Calculated properties

When an interfacial Si vacancy (V_Si) at SiO$_2$/Si(001), model 3 (Δz = 0.6 Å into Si from interface 2, bonded to 2 O, 2 Si) is calculated with r²SCAN (remark: one site in one model; shallow levels aren't counted; includes a wider rearrangement of the stack), the equilibrium charge state for any Fermi level position in the Si gap is 0.00 e.
When a surface Si atom (bonded to 3 Si, and to C of the adsorbate; 0.3 Å below the adsorbate-free surface's top heavy atom; one of 2 alike) beside intact adsorbed aniline on bare Si(100), with buckled dimers (p(2×2)) (coverage 0.85 per nm²) is calculated with r2SCAN ΔSCF on r2SCAN+rVV10 geometries, the Si 2p3/2 binding energy (referenced to the vacuum level of the adsorbate-free surface, calibrated to one measured line) is 104.42 eV, the Si 2p3/2 BE shift from the substrate signal is 0.18 eV, the ΔBE_initial(Si 2p3/2) vs. substrate peak is 0.09 eV and the final-state relaxation term in BE(Si 2p3/2) − BE(substrate Si 2p3/2) is 0.09 eV.
When a Si atom (bonded to 1 H at 1.51 Å and 4 N at 1.78 to 1.89 Å; bonded to the added H; 5.3 Å into the amorphous Si3N4 from the interface at the N face (000-1) of Al0.25Ga0.75N) at interstitial H (charge -1; 4.9 Å into the amorphous Si3N4 from the interface at the metal face (0001) of Al0.25Ga0.75N) in a stack of Al$_{0.25}$Ga$_{0.75}$N/Si$_3$N$_4$ heterostructure formed on the polar surfaces of Al$_{0.25}$Ga$_{0.75}$N is calculated with r2SCAN ΔSCF on HSE06 geometries (remark: atoms' shifts narrowly missed their lab check; one small model of the interface; the frozen core made Si's shifts 12% too large in test molecules), the Si 2p core-level shift relative to the same atom in the defect-free structure is -1.18 eV.
We ran a collision-limit estimate on PBE0-D3(BJ) on the gas-phase reaction GeCl3(NMe2) → GeCl3 + NMe2 (remark: not checked against measurements) and found that its log10 of an upper bound on the high-pressure rate constant in s⁻¹ at 200 °C is -11.6, its log10 of an upper bound on the high-pressure rate constant in s⁻¹ at 300 °C is -6.2 and its log10 of an upper bound on the high-pressure rate constant in s⁻¹ at 400 °C is -2.3.
We ran LAK on r2SCAN geometries on an O atom (bonded to 1 In and 2 Zn; to 2 In and 1 Zn without the defect; 2.83 Å from the defect) at an O vacancy holding two H (charge 0; as two H on metals; the missing O was bonded to 1 In, 1 Ga and 2 Zn; nearest metals Zn at 2.0 Å, Zn at 2.0 Å, Ga at 2.5 Å, In at 2.8 Å and Zn at 3.1 Å) in amorphous In-Ga-Zn oxide (In:Ga:Zn = 2:1:2) (remark: such values missed their lab check; a learned potential made the glass; includes a lasting rearrangement of the glass) and found that its ¹⁷O C_Q is 3.34 MHz.
We ran DD-r2SCAN on a N–F defect pair (N$_\text{O}$–F$_\text{O}$) in rutile germanium(IV) oxide (P4$_2$/mnm) (lowest-energy structure taken separately for each charge) (remark: the supercell may bias an open shell's anisotropy; not checked against measurements) and found that its min eig(P$_{ij}$), elastic dipole tensor, q = +1, E$_F$ − E$_{VBM}$ = 0 (positive for expansion) is -1.6 eV, its middle eigenvalue of the elastic dipole tensor, charge state +1, E$_F$ at the valence band maximum (positive for lattice expansion) is 8.3 eV and its largest principal value of the elastic dipole tensor in charge state +1 with the Fermi level at the VBM (positive for lattice expansion) is 13.0 eV.
When gaseous W(CO)(NO) (name: carbonyl(nitrosyl)tungsten) is calculated with binary-encounter-Bethe (BEB) theory on Hartree-Fock orbitals with an ωB97M-V threshold (remark: not checked against measurements; Hartree-Fock's electronic state may differ from DFT's), the peak electron-impact total ionization cross section (TICS) is 10.9 Å² and the peak position of the electron-impact ionization cross section is 82 eV.
When the IrSi(011) surface step from IrCl(CO)$_3$* + SiH$_3$* to Ir(CO)$_3$* + SiH$_3$Cl* (terminating layer Si, crystal axes b < a < c) is calculated with r2SCAN+rVV10//rev-vdW-DF2 (remark: the same calculation in rev-vdW-DF2 missed its lab check; only an estimate, as no saddle converged; further bonds break past the saddle), the barrier height from the separately adsorbed reactants is 1.04 eV.
We ran r²SCAN on a Ga atom (bonded to 4 O; 3.72 Å from the defect) at an O vacancy holding two H (charge 0; as two H on metals; the missing O was bonded to 2 In, 1 Ga and 1 Zn; nearest metals In at 2.0 Å, Ga at 2.3 Å, In at 2.5 Å, Zn at 2.5 Å and Zn at 3.4 Å) in low-density non-crystalline InGaZnO$_4$ (mass density 4.75 g/cm³) (remark: such values missed their lab check; a learned potential made the glass) and found that its quadrupole interaction constant C_Q of the ⁷¹Ga nucleus is -25.2 MHz and its electric field gradient asymmetry parameter is 0.65.
When the Lomer dislocation in gallium monoarsenide (GaAs) (F$\bar{4}$3m) (Burgers vector 1/2⟨110⟩, line along ⟨110⟩, glide plane (001), core structure: 5/7 ring, dipole array with cores 20 Å apart) is calculated with r²SCAN (remark: not checked against measurements; the crystal between the cell's cores is strongly sheared), the θ$_{min}$ at the Ga core is 98 deg, the widest bond angle at the gallium core is 133 deg, the minimum Voronoi atomic volume deviation from the bulk value in the Ga dislocation core is -10.6 % and the maximum change in atomic Voronoi volume relative to bulk at the Ga core is 23.7 %.
When SiFBr⁻ formation by electron attachment to gas-phase SiF$_2$Br with loss of a neutral fluorine atom is calculated with CCSD(T)//ωB97X-D3(BJ) (remark: not checked against measurements), the thermochemical onset at 0 K is 3.68 eV.
We ran ωB97M-V//ωB97X-D3(BJ) on the gas-phase reaction of PtCl₂(CO)₂ with CH₃CH(CH₃)OH to form Pt(CH₃CH(CH₃)O)Cl(CO)₂ by proton transfer and HCl elimination and found that its κ$_{Eckart}$ (highest TS, 100 °C) is 1, its κ$_{Eckart}$ (highest TS, 200 °C) is 1, its κ$_{Eckart}$ (highest TS, 300 °C) is 1 and its κ$_{Eckart}$ (highest TS, 400 °C) is 1.
When gaseous PtF⁺ (triplet, cation of: platinum monofluoride) is calculated with ωB97X-D3(BJ) (remark: a ground state's spin is unsure), the Pt Hirshfeld charge is 1.08 e, the F Hirshfeld charge is -0.08 e, the net Hirshfeld spin population at the Pt site is 1.64 and the net Hirshfeld spin population at the F site is 0.36.
We ran r2SCAN+rVV10 on antipolar o-ZrO$_2$ (Pbca) with 12.5% of cation sites occupied by In and 12.5% by Nb (zero pressure, one Zr$_{24}$In$_4$Nb$_4$O$_{64}$ SQS) and found that its cell volume divided by the number of cation sites is 33.38 Å3.
When gaseous AgCl(CNMe)⁺ (doublet, cation of: chloro(methyl isocyanide)silver) is calculated with ωB97X-D3(BJ), the ZPVE is 1.313 eV, the lowest harmonic wavenumber ν̃_min is 18 cm^-1 and the highest harmonic frequency ω$_{max}$ is 3198 cm^-1.
When a subsurface N interstitial at the Ir(211) stepped surface (N: 1.4 at./nm², strongest-binding site 2.15–4.3 Å deep) is calculated with r2SCAN+rVV10 on rescaled rev-vdW-DF2 geometries (remark: the same calculation in rev-vdW-DF2 missed its lab check on pure metals), the ΔE$_{abs}$ for NH$_3$(g) → N(abs) + 3/2 H$_2$(g) (negative if exothermic) is 3.69 eV and the energy relative to adsorbed N is 3.42 eV.